| Crystal | Space group | Theory | Remark | E_form [eV per atom] |
|---|---|---|---|---|
| Si4TiZr | Amm2, no. 38 | MS2 | doubtful: it includes the strain energy of another functional's geometry | -0.5 |
| PbSrHf2O6 | P4/mmm | MACE-MPA-0 (machine-learned potential) | - | -3.1 |